r2SCAN gives the (100) surface plane of K2Cu(CO3)2 in Fdd2, no. 43 (top layer O, then KCO, O and Cu, from the bulk band edges) an electron affinity of 3.82 eV. r2SCAN+rVV10 with HSE06 band edges gives Be on Al's site in MgAl2S4 in R-3m (remark: further charges may be stable) a transition level above valence band (0/-1) of 0.79 eV and a transition level below conduction band (0/-1) of 2.19 eV. r2SCAN+rVV10 predicts that a chemically disordered alloy of Mo0.943W0.057Se2 in R3m, no. 160 has a formation energy of -0.75 eV/atom. r2SCAN+rVV10 on a learned potential's paths gives Te migration by the interstitial mechanism in Hf2Te3 in R-3 (path: the easiest) a migration barrier of 0.58 eV. r2SCAN+rVV10 predicts that the (011) surface plane of InSbS4 in P2/m, no. 10 (top layer a half-occupied layer of Sb, then 2 S) has a surface energy of 0.36 J/m2. r2SCAN+rVV10 predicts that the (10-1) surface plane of Bi3AsSe3 in P21/m, no. 11 (top layer Se, then Se and Bi) has a surface energy of 0.32 J/m2. r2SCAN with HSE06 band edges gives V_O in sillenite-type Bi12TiO20 (8c site at fractional coordinates (0.4, 0.4, 0.4), growth optimized for forming this defect) (remark: further charges may be stable) a formation energy with Fermi level in mid gap of 0.25 eV. r2SCAN predicts that the (111) surface plane of Cu2ZnSiTe2Se2 in Fmm2, no. 42 (top layer a half-occupied layer of Zn, then Te, from the bulk band edges) has an electron affinity of 4.02 eV. r2SCAN with HSE06 band edges predicts that Ag_In in AgIn5S8 in F-43m, no. 216 (4c position, (x, y, z) = (0.25, 0.25, 0.25)) (remark: further charges may be stable) has a transition level above valence band (0/-2) of 0.38 eV and a transition level below conduction band (0/-2) of 0.57 eV. r2SCAN+rVV10 with HSE06 band edges gives Cl_S in BaS2 in C2/c, no. 15 a transition level above valence band (+1/0) of 1.43 eV, a transition level below conduction band (+1/0) of 1.28 eV, a transition level above valence band (0/-1) of 1.46 eV and a transition level below conduction band (0/-1) of 1.25 eV. HSE06 predicts that the (21-30) surface plane of ScGaO3 in P63cm, no. 185 (top layer Ga0.5O (out of ScGaO3), then a half-occupied layer of O, ScGa0.5O (out of ScGaO), a half-occupied layer of O and ScGaO3, from the bulk band edges) has an electron affinity of 2.29 eV. HSE06 gives the (001) surface plane of SnO in Cmce, no. 64 (top layer Sn, then O, from the bulk band edges) an electron affinity of 3.29 eV. In the lab, SnO (P4/nmm) shows an electron affinity of 3.8 eV (printed film about 4 nm thick, UPS). r2SCAN with HSE06 band edges predicts that C_O in KSnO(PO4) in Pna21, no. 33 (4a (0.11, 0.82, 0.53)) has a unpaired electrons (charge +2) of 0.00, a unpaired electrons (charge +1) of 1, a unpaired electrons (charge 0) of 0.00, a unpaired electrons (charge -1) of 1 and a unpaired electrons (charge -2) of 0.00. HSE06 gives Mg_Er in PrErH2Cl4 in P-6m2, no. 187 (remark: 4f levels left out) a transition level above valence band (+1/-1) of 2.36 eV and a transition level below conduction band (+1/-1) of 2.64 eV. r2SCAN+rVV10 with HSE06 band edges gives V_Zn in ordered Mg0.5Zn0.5Se in Pmc21, no. 26 a zero phonon line (electron capture at charge -1) of 1.42 eV, a relaxation energy (electron capture at charge -1) of 0.42 eV, a mean phonon energy (electron capture at charge -1) of 28 meV, a lower bound on the Huang Rhys factor (electron capture at charge -1) of 14.7, a classical barrier to nonradiative capture (electron capture at charge -1) of 0.61 eV and an emission peak if radiative (electron capture at charge -1) of 1.01 eV. r2SCAN gives the (0001) surface plane of TmCuGe in P63/mmc, no. 194 (top layer a half-occupied layer of Tm, then CuGe) a work function of 2.29 eV. PBE0 gives a nearest-neighbor Sn_Hf–W_Hf pair in monoclinic HfO2 in P21/c, no. 14 a binding energy (positive if they attract) (Sn_Hf(0) + W_Hf(+2) → Sn_Hf–W_Hf(+2)) of 0.25 eV, a binding energy (positive if they attract) (Sn_Hf(0) + W_Hf(+1) → Sn_Hf–W_Hf(+1)) of 0.11 eV, a binding energy (positive if they attract) (Sn_Hf(0) + W_Hf(0) → Sn_Hf–W_Hf(0)) of 0.05 eV, a binding energy (positive if they attract) (Sn_Hf(-2) + W_Hf(0) → Sn_Hf–W_Hf(-2)) of 0.15 eV and a binding energy (positive if they attract) (Sn_Hf(-2) + W_Hf(-1) → Sn_Hf–W_Hf(-3)) of -0.38 eV. HSE06 predicts that the (11-20) surface of 15R-ZnS in R3m (ending in ZnS over ZnS, from the bulk band edges) has an ionization potential of 6.75 eV. As measured, ZnS (phase not stated) has an ionisation energy of 7.5 eV. r2SCAN predicts that the (001) surface of SmZn2Al2 in I4/mmm (ending in half a plane of Sm over Zn) has a work function of 2.92 eV. r2SCAN with HSE06 band edges predicts that Zr_Sr in cubic SrTiO3 in Pm-3m, no. 221 (in the growth environment that most promotes this defect) (remark: further charges may be stable; The perfect crystal gains by a distortion that a defect or a carrier set off in another calculation, so it is probably unstable at 0 K, and these numbers are for the undistorted form) has a formation energy with Fermi level at valence band top (charge +2) of -5.36 eV, a formation energy with Fermi level at valence band top (charge +1) of -2.03 eV and a formation energy with Fermi level at valence band top (charge 0) of 1.31 eV. r2SCAN with HSE06 band edges gives V_S in BiGa2S4 in P4/nnc, no. 126 a zero phonon line (electron capture at charge +2) of 1.75 eV, a relaxation energy (electron capture at charge +2) of 1.13 eV, a mean phonon energy (electron capture at charge +2) of 11 meV, a lower bound on the Huang Rhys factor (electron capture at charge +2) of 99.1, a classical barrier to nonradiative capture (electron capture at charge +2) of 0.09 eV and an emission peak if radiative (electron capture at charge +2) of 0.62 eV. r2SCAN+rVV10 with HSE06 band edges predicts that interstitial H in SrS3 in Aea2 (in the growth that favours it most) has a formation energy with Fermi level in mid gap of 0.56 eV. DD-RSH-CAM predicts that V_O in LaBiO4 in C2/c, no. 15 (crystallographic site 8f, atomic coordinates (0.16, 0.29, 0.66)) (remark: further charges may be stable) has a transition level above valence band (+2/+1) of 2.00 eV, a transition level below conduction band (+2/+1) of 1.44 eV, a transition level above valence band (+1/0) of 2.13 eV and a transition level below conduction band (+1/0) of 1.31 eV. HSE06 predicts that a nearest-neighbor Al_Zn–F_i pair in InGaZnO4 in P2/m, no. 10 (long-range-ordered alloy) has a net spin moment (charge 0) of 0 μB. PBE0 gives interstitial H in MgO in Fm-3m a transition level above valence band (+1/-1) of 5.23 eV. r2SCAN+rVV10 with HSE06 band edges gives N_Se in ordered SrSe0.2S0.8 in C2/m, no. 12 an emission width at 300 K (hole capture at charge -1) of 0.48 eV. r2SCAN with HSE06 band edges predicts that Mo on Zn's site in Zn3Mo2O9 in P21/m (site 2e at 0.35 0.25 0.2) (remark: further charges may be stable) has a transition level above valence band (+1/0) of 3.73 eV and a transition level below conduction band (+1/0) of 0.76 eV. r2SCAN predicts that the (101) surface of CuMoO4-III in P-1 (ending in O over O, from the bulk band edges) has an electron affinity of 6.68 eV. HSE06 predicts that the (10-11) surface of Sr6CaZr(BO3)6 in R-3 (ending in O over B, from the bulk band edges) has an electron affinity of 1.59 eV. r2SCAN+U predicts that the (001) surface plane of Cs2CoO3 in Cmce, no. 64 (top layer a half-occupied layer of O, then Co) has a moment within spheres of topmost atoms (Co) of 1.96 μB and a moment within spheres of topmost atoms (O) of 0.24 μB. r2SCAN predicts that orthorhombic Ag2SO4 in Fddd has an energy above hull of 0.0 meV/atom, a cohesive energy of 3.85 eV/atom and a density of 5.41 g/cm³. As measured, it has a density of 5450 kg/m³ (302 K). r2SCAN with HSE06 band edges predicts that Na_Ti in CsNaTiO3 in Cmcm, no. 63 (remark: further charges may be stable) has a transition level above valence band (0/-1) of 1.79 eV, a transition level below conduction band (0/-1) of 3.37 eV, a transition level above valence band (-1/-2) of 2.27 eV, a transition level below conduction band (-1/-2) of 2.89 eV, a transition level above valence band (-2/-3) of 3.53 eV and a transition level below conduction band (-2/-3) of 1.64 eV.